| compound | symmetry | system | functional | density of states within about 0.2 eV of the Fermi level [states/eV per atom] |
|---|---|---|---|---|
| NiCuAl2 | P4/mmm | (110) surface, 8.2 Å film | DFT (PBE) | 0.367 |
| Mo2GeSi3 | Amm2 | (010) surface, 4.6 Å film | PW91 | 0.644 |
| CN2Nb2W | P3m1 | (11-20) face, 7.4 Å slab | DFT (PBE) | 0.564 |
| Nb2AlC MAX phase | P63/mmc | - | r2SCAN meta-GGA | 0.376 |
| S2V | P-3m1 | two-dimensional crystal, 1 ML | DFT-LDA | 0.769 |
| fcc Ca | Fm-3m | (110) face, 5.9 Å slab | r2SCAN meta-GGA | 1.531 |
| MoPdS6Ti | Cm | - | DFT (PBE) | 0.203 |
| HScTe3Zn2 | P-6m2 | - | AM05 | 0.129 |